Relaxed structures from a DFT study of Cr at the coincidence interface of Ru(0001) with Ta-terminated WC-type TaN(0001)

They can include metastable forms and reference structures, such as a clean host or a free molecule. Learned potentials proposed many of the starting structures, and made any amorphous part.

A periodic cell (CrN39Ru95Ta52, net moment 0.9 μB), relaxed in r2SCAN with the first 42 atoms held:
187
Lattice="10.8172 0 0 -5.4086 9.368 0 -5.4086 3.1227 23.8692" pbc="T T T"
Ru -0.046 1.542 0.071
Ru 8.016 1.461 0.108
Ru 2.66 1.69 0.108
Ru -1.348 3.868 0.1
Ru 1.404 4 0.096
Ru -2.651 6.147 0.096
Ru -0.004 6.244 0.089
Ru 5.537 6.213 0.108
Ru 2.725 6.268 0.1
Ru -4.056 8.632 0.071
Ru -1.39 8.596 0.1
Ru 1.235 8.585 0.096
Ru 4.089 8.559 0.071
Ru 5.303 1.584 0.248
Ru 6.787 3.802 0.248
Ru 4.124 3.978 0.248
N 0.848 2.87 20.222
N -6.237 6.509 20.219
N -3.352 7.193 20.222
N 2.492 8.669 20.222
N -5.413 9.367 20.196
N -2.526 10.082 20.219
N -7.475 11.509 20.219
N 3.747 3.616 20.254
N -4.156 4.309 20.254
N -1.231 5.017 20.259
N 1.672 5.795 20.259
N -0.453 7.92 20.259
N 0.396 10.807 20.254
Ta 5.404 3.121 21.706
Ta -2.441 3.787 21.707
Ta 0.52 4.522 21.709
Ta 3.342 5.363 21.707
Ta -4.619 5.99 21.709
Ta -1.757 6.651 21.709
Ta 1.225 7.559 21.709
Ta -6.657 8.221 21.673
Ta -3.798 8.862 21.673
Ta -0.914 9.583 21.707
Ta -8.734 10.367 21.709
Ta -5.783 11.017 21.673
Ta -2.886 11.743 21.709
Ru -0.005 4.68 2.224
Ru -1.358 7.028 2.224
Ru 1.353 7.025 2.224
Ru -5.413 9.366 2.24
Ru -1.382 2.304 2.251
Ru 1.318 2.349 2.263
Ru 6.751 2.297 2.322
Ru 4.017 2.368 2.322
Ru -2.695 4.663 2.274
Ru 2.711 4.703 2.274
Ru 5.447 4.7 2.323
Ru -4.038 7.047 2.263
Ru 4.098 7.022 2.251
Ru 2.709 9.336 2.263
Ru -2.727 9.407 2.25
Ru -0.027 9.365 2.274
Ru 8.111 1.54 4.385
Ru -0.013 1.557 4.374
Ru 2.683 1.569 4.384
Ru 5.395 1.557 4.41
Ru -1.356 3.893 4.363
Ru 1.344 3.909 4.362
Ru 4.057 3.913 4.41
Ru 6.765 3.893 4.411
Ru -2.698 6.245 4.362
Ru -0.003 6.243 4.357
Ru 2.709 6.247 4.363
Ru 5.422 6.256 4.385
Ru -4.056 8.597 4.374
Ru -1.362 8.589 4.362
Ru 1.345 8.576 4.362
Ru 4.061 8.578 4.374
Ru -1.367 2.33 6.535
Ru 1.334 2.34 6.543
Ru 4.046 2.337 6.548
Ru 6.765 2.336 6.548
Ru -2.708 4.694 6.53
Ru -0.018 4.685 6.514
Ru 2.694 4.676 6.53
Ru 5.408 4.691 6.548
Ru -4.05 7.039 6.542
Ru -1.344 7.037 6.515
Ru 1.355 7.01 6.515
Ru 4.069 7.019 6.535
Ru -5.411 9.367 6.536
Ru -2.709 9.382 6.536
Ru 0.008 9.364 6.53
Ru 2.71 9.352 6.542
Ru -1.395 3.891 8.628
Ru 1.312 3.901 8.623
Cr -0.001 6.243 8.552
Ru 2.732 6.213 8.629
Ru -2.688 6.277 8.623
Ru -1.341 8.626 8.63
Ru 1.37 8.553 8.623
Ru 8.106 1.525 8.669
Ru -0.031 1.55 8.662
Ru 2.676 1.58 8.669
Ru 5.416 1.558 8.666
Ru 4.048 3.894 8.665
Ru 6.755 3.911 8.665
Ru 5.439 6.256 8.668
Ru -4.052 8.615 8.661
Ru 4.077 8.566 8.661
Ru -0.12 4.76 10.649
Ru 1.344 6.883 10.65
Ru -1.227 7.085 10.649
Ru -1.436 2.338 10.818
Ru 1.247 2.388 10.816
Ru 4.095 2.35 10.817
Ru 6.73 2.372 10.817
Ru 2.66 4.602 10.773
Ru 5.393 4.642 10.817
Ru -2.753 4.76 10.773
Ru 4.101 6.954 10.819
Ru -3.964 7.09 10.815
Ru 2.713 9.253 10.817
Ru -5.41 9.366 10.844
Ru -2.667 9.439 10.82
Ru 0.091 9.368 10.776
Ta 2.52 2.367 13.072
Ta 5.405 3.122 13.095
Ta -2.441 3.794 13.076
Ta 0.526 4.522 13.063
Ta 3.335 5.359 13.076
Ta -4.624 5.997 13.072
Ta -1.762 6.647 13.063
Ta 1.222 7.564 13.064
Ta -6.66 8.222 13.089
Ta -3.8 8.859 13.09
Ta -0.907 9.581 13.077
Ta 2.091 10.368 13.072
Ta -5.78 11.018 13.09
N 3.747 3.615 14.531
N -4.157 4.311 14.531
N -1.228 5.024 14.521
N 1.664 5.794 14.521
N -0.449 7.915 14.521
N 0.397 10.807 14.532
N -2.062 2.144 14.56
N 0.85 2.869 14.555
N 4.575 6.512 14.56
N -3.355 7.192 14.555
N 2.491 8.672 14.555
N -5.413 9.367 14.577
N -2.526 10.076 14.56
Ta 0.42 4.567 15.945
Ta -1.669 6.715 15.945
Ta 1.236 7.45 15.946
Ta 2.495 2.406 15.954
Ta 5.404 3.121 15.955
Ta -2.493 3.834 15.952
Ta 3.327 5.294 15.952
Ta -4.578 5.998 15.954
Ta -6.665 8.17 15.96
Ta -3.751 8.881 15.96
Ta -0.847 9.604 15.952
Ta 2.07 10.328 15.954
Ta -5.823 11.049 15.96
N 0.835 2.89 17.389
N 3.743 3.609 17.392
N -4.16 4.317 17.392
N -1.245 5.039 17.389
N 1.66 5.772 17.389
N -6.244 6.484 17.39
N -3.328 7.194 17.389
N -0.427 7.921 17.39
N 2.481 8.649 17.389
N -5.413 9.367 17.388
N -2.5 10.089 17.39
N 0.404 10.807 17.392
N -7.495 11.528 17.39
Ta 5.404 3.121 18.832
Ta -2.493 3.835 18.828
Ta 0.42 4.567 18.831
Ta 3.326 5.293 18.828
Ta -4.577 5.997 18.825
Ta -1.668 6.714 18.831
Ta 1.235 7.45 18.831
Ta -6.664 8.169 18.814
Ta -3.75 8.881 18.814
Ta -0.846 9.604 18.828
Ta -8.748 10.327 18.825
Ta -5.824 11.05 18.814
Ta -2.913 11.775 18.825

A periodic cell (CrN39Ru95Ta52, net moment 1 μB), relaxed in r2SCAN with the first 42 atoms held:
187
Lattice="10.8172 0 0 -5.4086 9.368 0 -5.4086 3.1227 23.8692" pbc="T T T"
Ru -0.046 1.542 0.071
Ru 8.016 1.461 0.108
Ru 2.66 1.69 0.108
Ru -1.348 3.868 0.1
Ru 1.404 4 0.096
Ru -2.651 6.147 0.096
Ru -0.004 6.244 0.089
Ru 5.537 6.213 0.108
Ru 2.725 6.268 0.1
Ru -4.056 8.632 0.071
Ru -1.39 8.596 0.1
Ru 1.235 8.585 0.096
Ru 4.089 8.559 0.071
Ru 5.303 1.584 0.248
Ru 6.787 3.802 0.248
Ru 4.124 3.978 0.248
N 0.848 2.87 20.222
N -6.237 6.509 20.219
N -3.352 7.193 20.222
N 2.492 8.669 20.222
N -5.413 9.367 20.196
N -2.526 10.082 20.219
N -7.475 11.509 20.219
N 3.747 3.616 20.254
N -4.156 4.309 20.254
N -1.231 5.017 20.259
N 1.672 5.795 20.259
N -0.453 7.92 20.259
N 0.396 10.807 20.254
Ta 5.404 3.121 21.706
Ta -2.441 3.787 21.707
Ta 0.52 4.522 21.709
Ta 3.342 5.363 21.707
Ta -4.619 5.99 21.709
Ta -1.757 6.651 21.709
Ta 1.225 7.559 21.709
Ta -6.657 8.221 21.673
Ta -3.798 8.862 21.673
Ta -0.914 9.583 21.707
Ta -8.734 10.367 21.709
Ta -5.783 11.017 21.673
Ta -2.886 11.743 21.709
Ru -0.006 4.676 2.223
Ru -1.36 7.027 2.225
Ru 1.355 7.026 2.221
Ru -5.412 9.365 2.239
Ru -1.381 2.306 2.252
Ru 1.317 2.348 2.267
Ru 6.751 2.297 2.324
Ru 4.018 2.367 2.322
Ru -2.694 4.661 2.275
Ru 2.712 4.702 2.27
Ru 5.447 4.699 2.322
Ru -4.038 7.046 2.262
Ru 4.098 7.02 2.252
Ru 2.709 9.335 2.263
Ru -2.727 9.406 2.252
Ru -0.026 9.364 2.271
Ru -0.004 6.242 4.343
Ru 8.111 1.538 4.381
Ru -0.012 1.556 4.371
Ru 2.683 1.567 4.385
Ru 5.396 1.554 4.411
Ru -1.355 3.889 4.378
Ru 1.343 3.904 4.359
Ru 4.057 3.91 4.41
Ru 6.768 3.889 4.409
Ru -2.698 6.245 4.363
Ru 2.711 6.247 4.366
Ru 5.423 6.255 4.385
Ru -4.055 8.594 4.374
Ru -1.362 8.588 4.366
Ru 1.348 8.575 4.364
Ru 4.061 8.576 4.374
Ru -1.367 2.337 6.543
Ru 1.33 2.338 6.544
Ru 4.048 2.333 6.548
Ru -2.701 4.685 6.535
Ru -0.021 4.67 6.506
Ru 2.694 4.669 6.529
Ru 5.411 4.685 6.549
Ru -4.049 7.036 6.541
Ru -1.352 7.039 6.507
Ru 1.366 7.01 6.507
Ru 4.07 7.014 6.536
Ru -5.411 9.364 6.538
Ru -2.708 9.379 6.537
Ru 0.011 9.362 6.529
Ru 2.712 9.35 6.544
Ru 6.768 2.336 6.551
Cr -1.402 3.872 8.617
Ru 1.295 3.881 8.627
Ru -0.007 6.235 8.579
Ru 2.735 6.207 8.624
Ru -2.687 6.282 8.629
Ru 1.38 8.546 8.626
Ru -1.341 8.624 8.625
Ru 8.102 1.52 8.675
Ru -0.031 1.553 8.662
Ru 2.671 1.579 8.671
Ru 5.418 1.556 8.666
Ru 4.049 3.886 8.662
Ru 6.764 3.9 8.668
Ru 5.442 6.249 8.668
Ru -4.053 8.611 8.658
Ru 4.077 8.559 8.66
Ru -0.185 4.692 10.657
Ru 1.372 6.876 10.681
Ru -1.248 7.105 10.685
Ru -1.438 2.342 10.811
Ru 4.095 2.344 10.82
Ru 1.234 2.39 10.824
Ru 6.728 2.369 10.822
Ru 2.664 4.591 10.759
Ru 5.377 4.631 10.815
Ru -2.776 4.77 10.777
Ru 4.102 6.947 10.818
Ru -3.963 7.093 10.813
Ru 2.709 9.227 10.825
Ru -5.415 9.362 10.839
Ru -2.666 9.433 10.818
Ru 0.092 9.366 10.769
Ta 2.519 2.372 13.071
Ta 5.405 3.122 13.094
Ta -2.431 3.792 13.071
Ta 0.53 4.541 13.059
Ta 3.332 5.368 13.069
Ta -4.624 5.998 13.068
Ta -1.759 6.648 13.082
Ta 1.215 7.565 13.078
Ta -6.663 8.223 13.09
Ta -3.801 8.861 13.089
Ta -0.913 9.579 13.073
Ta 2.088 10.368 13.07
Ta -5.782 11.019 13.085
N 0.849 2.877 14.55
N 3.747 3.618 14.529
N -4.156 4.312 14.53
N -1.226 5.023 14.525
N 1.666 5.801 14.525
N -0.455 7.917 14.528
N 0.396 10.809 14.532
N -2.063 2.146 14.558
N 4.574 6.513 14.559
N -3.358 7.193 14.557
N 2.491 8.674 14.559
N -5.415 9.369 14.575
N -2.528 10.079 14.558
Ta 0.42 4.569 15.945
Ta 2.495 2.409 15.953
Ta 5.404 3.123 15.954
Ta -2.494 3.835 15.951
Ta 3.327 5.296 15.95
Ta -4.579 5.999 15.953
Ta -1.671 6.716 15.951
Ta 1.235 7.453 15.951
Ta -6.665 8.172 15.96
Ta -3.753 8.883 15.96
Ta -0.849 9.607 15.952
Ta 2.069 10.33 15.954
Ta -5.823 11.051 15.958
N 0.835 2.892 17.388
N 3.742 3.61 17.391
N -4.16 4.318 17.391
N -1.246 5.04 17.39
N 1.66 5.772 17.39
N -6.244 6.484 17.389
N -3.33 7.195 17.39
N -0.428 7.923 17.392
N 2.481 8.65 17.39
N -5.413 9.369 17.387
N -2.501 10.091 17.389
N 0.404 10.808 17.392
N -7.495 11.529 17.389
Ta 5.404 3.122 18.832
Ta -2.493 3.836 18.828
Ta 0.42 4.568 18.831
Ta 3.326 5.293 18.828
Ta -4.577 5.998 18.825
Ta -1.669 6.715 18.832
Ta 1.235 7.45 18.832
Ta -6.665 8.169 18.814
Ta -3.75 8.882 18.814
Ta -0.846 9.605 18.828
Ta -8.748 10.328 18.825
Ta -5.824 11.05 18.813
Ta -2.913 11.776 18.825

A periodic cell (CrN39Ru95Ta52, net moment 1 μB), relaxed in r2SCAN with the first 42 atoms held:
187
Lattice="10.8172 0 0 -5.4086 9.368 0 -5.4086 3.1227 23.8692" pbc="T T T"
Ru -0.046 1.542 0.071
Ru 8.016 1.461 0.108
Ru 2.66 1.69 0.108
Ru -1.348 3.868 0.1
Ru 1.404 4 0.096
Ru -2.651 6.147 0.096
Ru -0.004 6.244 0.089
Ru 5.537 6.213 0.108
Ru 2.725 6.268 0.1
Ru -4.056 8.632 0.071
Ru -1.39 8.596 0.1
Ru 1.235 8.585 0.096
Ru 4.089 8.559 0.071
Ru 5.303 1.584 0.248
Ru 6.787 3.802 0.248
Ru 4.124 3.978 0.248
N 0.848 2.87 20.222
N -6.237 6.509 20.219
N -3.352 7.193 20.222
N 2.492 8.669 20.222
N -5.413 9.367 20.196
N -2.526 10.082 20.219
N -7.475 11.509 20.219
N 3.747 3.616 20.254
N -4.156 4.309 20.254
N -1.231 5.017 20.259
N 1.672 5.795 20.259
N -0.453 7.92 20.259
N 0.396 10.807 20.254
Ta 5.404 3.121 21.706
Ta -2.441 3.787 21.707
Ta 0.52 4.522 21.709
Ta 3.342 5.363 21.707
Ta -4.619 5.99 21.709
Ta -1.757 6.651 21.709
Ta 1.225 7.559 21.709
Ta -6.657 8.221 21.673
Ta -3.798 8.862 21.673
Ta -0.914 9.583 21.707
Ta -8.734 10.367 21.709
Ta -5.783 11.017 21.673
Ta -2.886 11.743 21.709
Ru -0.004 4.676 2.225
Ru -1.36 7.026 2.225
Ru 1.355 7.024 2.221
Ru -5.412 9.365 2.239
Ru -1.381 2.302 2.251
Ru 1.318 2.347 2.263
Ru 6.751 2.294 2.32
Ru 4.018 2.366 2.322
Ru -2.695 4.664 2.272
Ru 2.712 4.701 2.271
Ru 5.447 4.699 2.327
Ru -4.035 7.044 2.264
Ru 4.098 7.02 2.25
Ru 2.709 9.334 2.264
Ru -2.726 9.404 2.254
Ru -0.025 9.364 2.271
Ru -0.001 6.239 4.343
Ru 8.112 1.535 4.383
Ru -0.012 1.554 4.373
Ru 2.684 1.565 4.384
Ru 5.396 1.552 4.41
Ru -1.352 3.889 4.362
Ru 1.344 3.903 4.364
Ru 4.058 3.91 4.41
Ru 6.767 3.89 4.404
Ru -2.699 6.244 4.377
Ru 2.711 6.245 4.365
Ru 5.425 6.252 4.383
Ru -4.054 8.593 4.373
Ru -1.364 8.587 4.362
Ru 1.349 8.573 4.364
Ru 4.061 8.574 4.373
Ru -1.365 2.326 6.536
Ru 1.335 2.334 6.542
Ru 4.05 2.332 6.546
Ru 6.767 2.333 6.546
Ru -2.71 4.695 6.526
Ru -0.02 4.671 6.507
Ru 2.697 4.669 6.528
Ru -4.038 7.028 6.55
Ru -1.357 7.036 6.512
Ru 1.367 7.008 6.507
Ru 4.074 7.013 6.538
Ru 2.712 9.347 6.54
Ru -5.409 9.361 6.537
Ru -2.707 9.376 6.538
Ru 0.009 9.36 6.53
Ru 5.413 4.687 6.551
Ru -1.395 3.897 8.621
Ru 1.31 3.886 8.626
Ru -0.007 6.233 8.58
Ru 2.742 6.205 8.621
Cr -2.686 6.285 8.629
Ru 1.383 8.55 8.625
Ru -1.349 8.622 8.627
Ru -0.028 1.544 8.659
Ru 8.108 1.517 8.669
Ru 2.679 1.577 8.672
Ru 5.42 1.557 8.665
Ru 4.055 3.889 8.664
Ru 6.757 3.91 8.663
Ru 5.454 6.246 8.672
Ru -4.044 8.608 8.663
Ru 4.081 8.561 8.659
Ru -0.122 4.721 10.678
Ru 1.388 6.889 10.674
Ru -1.237 7.11 10.678
Ru -1.431 2.337 10.808
Ru 4.104 2.348 10.82
Ru 1.243 2.388 10.822
Ru 6.735 2.365 10.809
Ru 2.669 4.591 10.768
Ru 5.404 4.638 10.827
Ru -2.748 4.791 10.755
Ru 4.107 6.948 10.815
Ru -3.939 7.087 10.813
Ru 2.716 9.239 10.823
Ru -5.412 9.366 10.84
Ru -2.661 9.431 10.817
Ru 0.101 9.376 10.771
Ta 2.518 2.369 13.072
Ta 5.4 3.124 13.094
Ta -2.44 3.792 13.056
Ta 0.521 4.528 13.079
Ta 3.329 5.369 13.071
Ta -4.632 5.999 13.072
Ta -1.773 6.641 13.076
Ta 1.207 7.561 13.074
Ta -6.667 8.224 13.088
Ta -3.804 8.859 13.089
Ta -0.917 9.575 13.072
Ta 2.084 10.369 13.07
Ta -5.785 11.021 13.09
N 3.743 3.616 14.53
N -4.162 4.313 14.528
N -1.232 5.02 14.524
N 1.662 5.799 14.527
N -0.461 7.913 14.527
N 0.393 10.807 14.53
N -2.067 2.148 14.556
N 0.848 2.869 14.556
N 4.57 6.513 14.56
N -3.361 7.192 14.558
N 2.485 8.673 14.556
N -5.418 9.368 14.576
N -2.53 10.076 14.559
Ta -2.496 3.834 15.948
Ta 0.417 4.567 15.95
Ta -1.673 6.715 15.95
Ta 1.232 7.452 15.949
Ta 2.493 2.407 15.954
Ta 5.402 3.122 15.953
Ta 3.324 5.295 15.952
Ta -4.582 5.999 15.954
Ta -6.668 8.171 15.96
Ta -3.755 8.882 15.96
Ta -0.851 9.605 15.951
Ta 2.066 10.33 15.953
Ta -5.827 11.05 15.959
N 0.833 2.89 17.39
N 3.741 3.609 17.392
N -4.162 4.317 17.391
N -1.248 5.039 17.39
N 1.658 5.772 17.391
N -6.246 6.484 17.39
N -3.332 7.195 17.39
N -0.43 7.923 17.391
N 2.478 8.65 17.39
N -5.415 9.368 17.387
N -2.503 10.09 17.389
N 0.402 10.808 17.392
N -7.497 11.529 17.388
Ta 5.403 3.122 18.832
Ta -2.494 3.835 18.827
Ta 0.419 4.568 18.832
Ta 3.325 5.293 18.828
Ta -4.578 5.998 18.825
Ta -1.67 6.715 18.832
Ta 1.234 7.45 18.832
Ta -6.666 8.169 18.814
Ta -3.751 8.882 18.814
Ta -0.847 9.604 18.828
Ta -8.75 10.328 18.825
Ta -5.826 11.05 18.814
Ta -2.914 11.775 18.825

A periodic cell (CrN39Ru95Ta52, net moment 1.1 μB), relaxed in r2SCAN with the first 42 atoms held:
187
Lattice="10.8172 0 0 -5.4086 9.368 0 -5.4086 3.1227 23.8692" pbc="T T T"
Ru -0.046 1.542 0.071
Ru 8.016 1.461 0.108
Ru 2.66 1.69 0.108
Ru -1.348 3.868 0.1
Ru 1.404 4 0.096
Ru -2.651 6.147 0.096
Ru -0.004 6.244 0.089
Ru 5.537 6.213 0.108
Ru 2.725 6.268 0.1
Ru -4.056 8.632 0.071
Ru -1.39 8.596 0.1
Ru 1.235 8.585 0.096
Ru 4.089 8.559 0.071
Ru 5.303 1.584 0.248
Ru 6.787 3.802 0.248
Ru 4.124 3.978 0.248
N 0.848 2.87 20.222
N -6.237 6.509 20.219
N -3.352 7.193 20.222
N 2.492 8.669 20.222
N -5.413 9.367 20.196
N -2.526 10.082 20.219
N -7.475 11.509 20.219
N 3.747 3.616 20.254
N -4.156 4.309 20.254
N -1.231 5.017 20.259
N 1.672 5.795 20.259
N -0.453 7.92 20.259
N 0.396 10.807 20.254
Ta 5.404 3.121 21.706
Ta -2.441 3.787 21.707
Ta 0.52 4.522 21.709
Ta 3.342 5.363 21.707
Ta -4.619 5.99 21.709
Ta -1.757 6.651 21.709
Ta 1.225 7.559 21.709
Ta -6.657 8.221 21.673
Ta -3.798 8.862 21.673
Ta -0.914 9.583 21.707
Ta -8.734 10.367 21.709
Ta -5.783 11.017 21.673
Ta -2.886 11.743 21.709
Ru -0.005 4.678 2.222
Ru -1.361 7.029 2.222
Ru 1.354 7.027 2.225
Ru -5.415 9.367 2.241
Ru -1.382 2.306 2.257
Ru 6.75 2.299 2.321
Ru 1.318 2.351 2.261
Ru 4.017 2.369 2.322
Ru -2.696 4.664 2.273
Ru 2.71 4.703 2.27
Ru 5.447 4.701 2.322
Ru -4.04 7.048 2.266
Ru 4.097 7.023 2.253
Ru 2.71 9.337 2.263
Ru -2.727 9.408 2.251
Ru -0.029 9.366 2.27
Ru -0.004 6.245 4.346
Ru 8.111 1.541 4.379
Ru -0.015 1.56 4.368
Ru 2.682 1.571 4.384
Ru 5.393 1.558 4.409
Ru -1.357 3.893 4.367
Ru 1.342 3.908 4.364
Ru 4.055 3.914 4.41
Ru 6.765 3.895 4.412
Ru -2.702 6.248 4.365
Ru 2.707 6.251 4.362
Ru 5.422 6.259 4.382
Ru -4.058 8.595 4.37
Ru -1.365 8.592 4.365
Ru 1.345 8.576 4.359
Ru 4.059 8.58 4.385
Ru -1.37 2.328 6.541
Ru 1.331 2.34 6.542
Ru 4.046 2.339 6.547
Ru 6.764 2.339 6.549
Ru -2.713 4.697 6.528
Ru -0.021 4.676 6.505
Ru 2.692 4.676 6.529
Ru 5.404 4.695 6.55
Ru -4.056 7.043 6.545
Ru -1.354 7.046 6.506
Ru 1.366 7.017 6.508
Ru 4.07 7.031 6.541
Ru -5.419 9.365 6.537
Ru -2.712 9.384 6.538
Ru 0.008 9.369 6.528
Ru 2.716 9.355 6.538
Ru -1.401 3.891 8.623
Ru 1.304 3.89 8.624
Ru -0.002 6.245 8.576
Ru 2.732 6.223 8.623
Ru -2.698 6.289 8.627
Ru -1.341 8.63 8.623
Ru 1.387 8.554 8.622
Ru -0.037 1.548 8.661
Ru 8.114 1.519 8.671
Ru 2.676 1.583 8.669
Ru 5.414 1.562 8.663
Ru 4.048 3.895 8.665
Ru 6.751 3.913 8.665
Ru 5.437 6.269 8.675
Ru -4.062 8.613 8.66
Cr 4.078 8.565 8.682
Ru -0.127 4.728 10.676
Ru 1.375 6.896 10.677
Ru -1.254 7.111 10.677
Ru -1.435 2.34 10.815
Ru 1.243 2.39 10.818
Ru 4.095 2.353 10.819
Ru 6.729 2.374 10.817
Ru 2.658 4.598 10.765
Ru 5.393 4.639 10.816
Ru -2.762 4.761 10.769
Ru 4.087 6.937 10.833
Ru -3.965 7.097 10.822
Ru 2.726 9.249 10.811
Ru -5.411 9.367 10.839
Ru -2.66 9.438 10.816
Ru 0.095 9.373 10.764
Ta 2.521 2.367 13.071
Ta 5.409 3.118 13.092
Ta -2.433 3.789 13.072
Ta 0.529 4.525 13.077
Ta 3.339 5.361 13.072
Ta -4.62 5.995 13.074
Ta -1.756 6.64 13.078
Ta 1.214 7.558 13.078
Ta -6.657 8.226 13.084
Ta -3.798 8.859 13.089
Ta -0.911 9.572 13.07
Ta 2.091 10.359 13.066
Ta -5.779 11.018 13.091
N 3.75 3.613 14.53
N -4.155 4.308 14.531
N -1.224 5.018 14.527
N 1.669 5.797 14.527
N -0.454 7.912 14.527
N 0.398 10.805 14.529
N -2.062 2.141 14.557
N 0.853 2.867 14.558
N 4.577 6.511 14.559
N -3.355 7.191 14.556
N 2.493 8.669 14.557
N -5.412 9.366 14.577
N -2.524 10.074 14.559
Ta 2.497 2.405 15.954
Ta 5.406 3.12 15.953
Ta -2.492 3.832 15.952
Ta 0.422 4.565 15.95
Ta 3.33 5.293 15.952
Ta -4.577 5.997 15.954
Ta -1.669 6.713 15.951
Ta 1.237 7.449 15.95
Ta -6.663 8.169 15.96
Ta -3.75 8.88 15.96
Ta -0.847 9.603 15.951
Ta 2.07 10.326 15.953
Ta -5.822 11.047 15.96
N 0.837 2.889 17.39
N 3.744 3.608 17.392
N -4.159 4.315 17.392
N -1.245 5.038 17.392
N 1.661 5.771 17.392
N -6.242 6.482 17.39
N -3.329 7.193 17.39
N -0.427 7.921 17.392
N 2.482 8.648 17.39
N -5.412 9.366 17.388
N -2.499 10.088 17.39
N 0.405 10.806 17.391
N -7.494 11.527 17.389
Ta 5.405 3.121 18.832
Ta -2.493 3.834 18.828
Ta 0.421 4.567 18.832
Ta 3.327 5.292 18.828
Ta -4.576 5.997 18.826
Ta -1.668 6.714 18.832
Ta 1.236 7.45 18.832
Ta -6.664 8.168 18.814
Ta -3.749 8.881 18.814
Ta -0.845 9.604 18.828
Ta -8.748 10.327 18.825
Ta -5.824 11.049 18.814
Ta -2.912 11.775 18.826
